Task: estimate the r2SCAN+rVV10 result for a (101)-oriented olivine-type LiScSiO₄ surface.
Answer: E_surf 1.3 J m-2

Task: estimate the r2SCAN result for Cu₂BeSiTe₄ (space group I4̄2m).
Answer: electronic part of the relative permittivity at the r²SCAN level 10.77

Task: estimate the r2SCAN result for the (001) face of niobium nickel arsenide Nb₂NiAs (space group P2₁/m) (spin polarisation off).
Answer: workfunction 3.4 eV

Q: What does HSE06, on the structure from r2SCANh give for BaBi2O6 (space group P-31m)?
A: The ε∞ (HSE06) is 3.70.

Task: estimate the r2SCAN result for Ti₄Al₃ intermetallic (space group P6/mmm).
Answer: ΔHf -0.4 eV per atom

Task: estimate the Boltzmann equation in PET-MAD, on a structure that the potential relaxed and DFT didn't result for the tin oxide SnO₂ (space group Pbcn) (temperature: 300, grain: 20).
Answer: orientationally averaged lattice thermal conductivity κ_lat with grain-boundary scattering (d = 20 nm, T = 300 K, ML potential, BTE) 7.61 W/m·K

Task: estimate the r2SCAN+rVV10 result for a (0001)-oriented In₃Se₂S₂ surface (space group R3̄m).
Answer: workfunction 5.1 eV

Task: estimate the Ziman's formula (on r2SCAN's electron-phonon coupling, with PBEsol's spin-orbit correction) result for Zr₁₂Tl₃Sn intermetallic (space group Im3̄m) (spin-orbit: if heavy).
Answer: relative increase in electron-phonon resistivity with temperature at 300 K in r²SCAN (spin-orbit correction included, if any) 0.352 % per K